Pt$_{2}$Ge [Pnma] (lattice parameters set to Ni$_{2}$Ge values) was studied in GGA-PBEsol, where its mean distance to the nearest neighbour equals 2.342 Å and its mean distance from the Pt site to its 13 nearest neighbours equals 2.588 Å.
GeSi2O6 [C2] (-0.5% biaxial strain in the (001) plane) was studied in mBJ (remark: doubtful), where its hole mass (harmonic mean over directions) equals 4.118 m_e.
Within GGA-PBE, Na$_{2}$AuP [Cmcm] (+0.5% axial strain in the [001] direction) is found to have a lowest optical phonon at the zone centre (negative if imaginary) of 24.68 cm⁻¹.
Within rev-vdW-DF2, ZnCdSnO$_{3}$ [P4mm] is found to have a formation energy of -1.09 eV per atom.